Computed values

Formula & Space group & System & Theory & Remark & Result \\
\hline
H/Si(100)-(2×1) (1 H on each dimer atom) & - & ordered monolayer of the alkene C8H8 (Si-H* + R-CH=CH2 → Si-CH2CH2R*, R = phenyl), 3.38 molecules per nm², 2 per cell & BEEF-vdW on rev-vdW-DF2 geometries & this kind of calculation missed its lab check; such changes were mostly too negative & coating-induced work function change Δφ from the vacuum level shift under flat-band conditions -0.47 eV \\
one F atom replacing one O atom in amorphous In-Ga oxide (In:Ga atomic ratio 2:1) & - & charge -1, as a fluoride ion, with two electrons trapped near it, with F bonded to In at 2.12 Å, In at 2.25 Å, In at 2.30 Å & r2SCAN & a learned potential made the glass & highest defect-mode frequency in the harmonic, fixed-host approximation 417 cm⁻¹; net Bader charge of that fluorine atom -0.80 e \\
gas-phase reaction Si(CH2SiMe3)(NMe2)3 → Si(NMe2)3 + CH2SiMe3 & - & - & a collision-limit estimate on CCSD(T)//PBE0-D3(BJ) & not checked against measurements & log10 of an upper bound on the high-pressure rate constant in s⁻¹ at 200 °C -20.7; log10 of an upper bound on the high-pressure rate constant in s⁻¹ at 300 °C -13.2; log10 of an upper bound on the high-pressure rate constant in s⁻¹ at 400 °C -8.0 \\
solid Co(C9H15O2)3 (C9H15O2 has SMILES CCCCC(C(C)=O)=C(C)[O-]) & - & molecular crystal, space group P-1, 2 formula units per primitive cell & r²SCAN+rVV10//rev-vdW-DF2 & the same calculation in rev-vdW-DF2 missed its lab check on differences between like compounds; melting and decomposition are ignored; a very soft mode may overstate the entropy and pressure & log₁₀[p_vap(25 °C)/Pa] -14.3; log₁₀[p_vap(200 °C)/Pa] -0.9; log₁₀[p_vap(250 °C)/Pa] 1.3; log₁₀[p_vap(300 °C)/Pa] 3.0; subl. temp. (VP = 1 mmHg) 547 K \\
aqueous-phase reaction Ge(SiH3)2(OH)-GeH3 + H2O (Ge–Ge cleavage, SiGe cluster model) & - & 3 further explicit waters, in pure water, an alternative to the lowest path found, direct path with no adduct & PBE0-D3(BJ)/SMD//B3LYP-D4 & this method missed its lab check; the vibrations don't confirm a saddle; ωB97M-V's barriers for Ge and SiGe are far above those from measured etch rates & Gibbs free energy of activation ΔG‡ at 25 °C for the greatest climb from the reactants or any previously reached minimum 143.9 kJ/mol \\
zinc-blende GaAs & F-43m & interstitial Mg, charge +2 & HSE06 & - & d(Mg–As) for the 4 closest As atoms 2.54 Å; Mg–As stretching force constant for the 4 nearest As neighbors 4.5 eV/Å²; d(Mg–Ga) for the 6 closest Ga atoms 2.94 Å; Mg–Ga stretching force constant for the 6 nearest Ga neighbors 1.8 eV/Å² \\
NiSi-on-NiSi(111) thermal ALD (Ni/Si-terminated starting surface, NiCl2 pulse then SiH3CH3 pulse) & - & doses: 10 Pa for 2 s then 100 Pa for 10 s, with 5 s purges & a mean-field microkinetic model on rev-vdW-DF2 (worse than guessing on published processes) & this model missed its lab check; growth from the precursor alone may be false; saturation is unsure, as dense layers rebuild the surface; by-products leave only because the model's crowding weakens their binding; self-limited growth, off the film's composition, with solid C favoured; not yet steady; growth may be false, as a reactant would probably just condense & net Ni gain per ALD cycle at a substrate temperature of 100 °C 0.37 atoms/nm²; net Si gain per ALD cycle at a substrate temperature of 100 °C 0.00 atoms/nm² \\
CCCC adsorbed on the Al/Rh-terminated RhAl(110) surface & - & - & rev-vdW-DF2 & this method missed its lab check & formation energy relative to CH4(g) and H2(g) 7.96 eV \\
dissociative attachment process e + ZrH3 → H⁻ + ZrH2 in the gas phase & - & - & B2GP-PLYP-D3(BJ)//ωB97X-D3(BJ) & not checked against measurements & 0 K thermochemical threshold energy 2.54 eV \\
formation of the HONO⁺/O⁻ ion pair in electron collisions with free HNO3 molecules & - & parent molecule: nitric acid & PBE0-D3(BJ)//ωB97X-D3(BJ) & not checked against measurements & 0 K thermochemical threshold energy 12.63 eV \\
ligand-exchange equilibrium [B(OH)3] + H3PO4 ⇌ [B(H2PO4)(OH)2] + H2O in water & - & ligand, in any protonation state: phosphate & ωB97M-V/C-PCM//B3LYP-D4 with no outer waters & not checked against measurements, and ωB97M-V/SMD's mean absolute error on binding constants is 8.1 log units & decadic logarithm of Keq at 25 °C -2.5 \\
a-InGaZnO4 & - & Zn atom (neighbours O at 1.94, 1.95 and 2.02 Å; H at 1.66 Å; nearest metal Zn at 2.93 Å; 1.66 Å from the defect) at an O vacancy holding two H (charge 0; as two H on metals; the missing O was bonded to 3 In and 1 Zn; nearest metals In at 2.1 Å, In at 2.3 Å, Zn at 2.3 Å, In at 2.4 Å and Zn at 2.9 Å) & LAK on r²SCAN geometries & such values missed their lab check; a learned potential made the glass; includes a lasting rearrangement of the glass & C_Q(⁶⁷Zn) -16.1 MHz; EFG asymmetry parameter η 0.81 \\
AlAs & F-43m & inclusion of four hexagonally stacked layers on (111), both faces together & LDA on r²SCAN geometries & not checked against measurements & fault energy per unit area 43.3 mJ/m² \\
gas-phase dissociative ionization e⁻ + WCpH2 → WH2⁺ (rearranged) + Cp + 2 e⁻ & - & - & PBE0-D3(BJ)//ωB97X-D3(BJ) & not checked against measurements; a ground state's spin is unsure & 0 K thermochemical threshold energy 12.50 eV \\
polar orthorhombic (Pca21) ZrO2 with S on 6.25% of the anion sites & - & stress-free, Zr32O60S4 cell & HSE06 & not checked against measurements & BH 191 GPa; Hill average of the shear modulus, μH 87 GPa \\
gas-phase reaction MgI2 + H2O → MgI(OH) + HI & - & - & PBE0-D3(BJ) & not checked against measurements & ΔrH(298 K) 86.9 kJ/mol; ΔS of reaction at T = 298 K and p = 1 bar 17 J/(mol K) \\